[r²SCAN on r²SCAN+rVV10 geometries] unsupported ultrathin film of rutile-phase TiO2 (P42/mnm) consisting of 6 cation planes parallel to (101), 2×1 in-plane cell, uptake of 2 HF per face per 50 Å² (remark: not checked against measurements; these methods wrongly put other TiO2 phases below rutile): 0 K formation energy E_f relative to bulk rutile (P42/mnm) and HF(g) = 1.1 meV per cation